DFT results

crystal  space group  theory  result
VNi₆Rh  Amm2, orthorhombic  r2SCAN meta-GGA  average Bader charge of V 1.16 e; average Bader charge of Ni -0.11 e; average Bader charge of Rh -0.53 e
double perovskite Ba₂CdReO₆  -  r2SCAN meta-GGA  average Bader charge of Ba 1.61 e; average Bader charge of Cd 1.36 e; average Bader charge of Re 2.83 e; average Bader charge of O -1.24 e
HfNb₂C₂  Immm, orthorhombic  r2SCAN meta-GGA  average Bader charge of Hf 1.66 e; average Bader charge of Nb 1.23 e; average Bader charge of C -2.06 e
K₆Pd₃Br₄Cl₈  Amm2, orthorhombic  r2SCAN+rVV10  average Bader charge of K 0.86 e; average Bader charge of Pd 0.57 e; average Bader charge of Br -0.51 e; average Bader charge of Cl -0.60 e